RbPt2Te3 [R-3m, #166]; r²SCAN+rVV10; D_calc 7.75 g/cc; E_compound − E_competing phases -23 meV/atom; atomisation energy per atom 4.08 eV atom⁻¹
MnFe3Al4 [P4/mmm, #123]; GGA-PBEsol; D_calc 5.83 g/cc; E_compound − E_competing phases 20 meV/atom; density of states at the Fermi energy 0.91 per eV per atom
YAlSe3 [Pnma, #62]; r²SCAN; D_calc 5.47 g/cc; E_compound − E_competing phases 110 meV/atom; atomisation energy per atom 4.55 eV atom⁻¹
Mg3Au2Ga [P-3m1, #164]; r²SCAN; D_calc 8.37 g/cc; atomisation energy per atom 2.92 eV atom⁻¹; density of states at the Fermi energy 0.295 per eV per atom
Ta4Ni2N [Fd-3m, #227]; r²SCAN; D_calc 14.79 g/cc; E_compound − E_competing phases -72 meV/atom; atomisation energy per atom 7.24 eV atom⁻¹; density of states at the Fermi energy 0.62 per eV per atom
Al8Si [I4/mmm, #139]; r²SCAN; D_calc 2.88 g/cc; E_compound − E_competing phases 64 meV/atom; atomisation energy per atom 3.65 eV atom⁻¹; density of states at the Fermi energy 0.38 per eV per atom
Pb2ZrTiO6 [R3, #146]; r²SCAN; D_calc 7.98 g/cc; E_compound − E_competing phases 31 meV/atom; atomisation energy per atom 5.92 eV atom⁻¹
L21 Ru2FeSi; GGA-PBEsol; D_calc 9.56 g/cc; E_compound − E_competing phases 15 meV/atom; density of states at the Fermi energy 0.72 per eV per atom